We ran HSE on orthorhombic Sr₃CaSn₂O₈ (#38) (remark: doubtful: the cell and its end members may not have kept one structure) and found that its ΔE_mix vs. I4/mmm Sr₂SnO₄ and I4/mmm Ca₂SnO₄ is 6.751 meV/atom. When SrCa3Sn2O8 (Amm2) is calculated with GGA-PBEsol (remark: doubtful: the cell and its end members may not have kept one structure), the ΔE_mix vs. I4/mmm Sr₂SnO₄ and I4/mmm Ca₂SnO₄ is 6.669 meV/atom.